{"formula": "the reaction CH3OH* → CH2OH* + H* on Ru(0001) precovered with 0.6 cymene per nm²", "case": "1.59 nm² cell, cymene: p-cymene", "xc": "optB88-vdW//rev-vdW-DF2", "remark": "the same calculation in rev-vdW-DF2 missed its lab check on clean surfaces' barriers; the clean surface's cell may differ in width", "ETS(covered) − ETS(clean), both relative to the gas phase [eV]": 0.07}